Simulation summary

Mo(C6H6)2 adsorbed on dried amorphous SiO2, with strained, exposed Si and 1.4 free OH per nm², coverage 0.69 per nm², intact / RPBE-D3//r²SCAN+rVV10 (remark: the same calculation in r2SCAN+rVV10 missed its lab check; one small patch, and a learned potential made the glass; the surface is metastable, as it has a lower form) / binding energy to the surface (negative if bound) -1.01 eV
acetylacetone (enol) adsorbed on Si(110), with one H on each top Si atom, intact molecule, surface coverage 0.80 nm^-2 / r²SCAN+rVV10 (remark: not checked against measurements; at best metastable, as a reacted form is lower in r2SCAN+rVV10) / binding energy to the surface (negative if bound) -0.40 eV